Simulation summary

According to a mean-field microkinetic model on optB88-vdW//rev-vdW-DF2 (worse than guessing on published processes), the thermal ALD recipe for ruthenium on Ru(0001) with 1,1'-dimethylruthenocene dosed before N2O (doses: 10 Pa for 2 s then 100 Pa for 10 s, with 5 s purges) (remark: this model missed its lab check; the model has no sink for the precursor's carbon, so any that stays limits growth; self-limited growth, with solid C favoured) has a net Ru growth per cycle (300 °C) of 0.69 atoms/nm².
At the a mean-field microkinetic model on optB88-vdW//rev-vdW-DF2 (worse than guessing on published processes) level, thermal ALD of RuSi on Ru/Si-terminated CsCl-type RuSi(110) from Ru3(CO)12, then SiCl4, then H2 (doses: 10 Pa for 2 s then 100 Pa for 10 s then 100 Pa for 10 s, with 5 s purges) (remark: this model missed its lab check; growth from the precursor alone may be false; the model has no sink for the precursor's carbon, so any that stays limits growth; unlimited, CVD-like growth from an endless supply of gas, off the film's composition, with solid C favoured) shows a net Ru growth per cycle (100 °C) of 1.4 atoms/nm², a net Si growth per cycle (100 °C) of 0.053 atoms/nm², a net Ru growth per cycle (200 °C) of 650 atoms/nm², a net Si growth per cycle (200 °C) of 1.3 atoms/nm², a net Ru growth per cycle (400 °C) of 140000 atoms/nm² and a net Si growth per cycle (400 °C) of 1.3 atoms/nm².